{"formula": "ZrAl₃", "sg": "I4/mmm", "case": "decohesion between adjacent (110) planes, D0_23 structure", "xc": "r2SCAN", "remark": "this method missed its lab check; r2SCAN probably overstates the clean faces' magnetism; leaves out plastic flow and lattice trapping", "minimum Griffith mode-I fracture toughness over crack-front directions [MPa m^0.5]": 0.87, "mode I critical stress intensity factor from the Griffith criterion, maximized over crack-front directions [MPa m^0.5]": 0.88}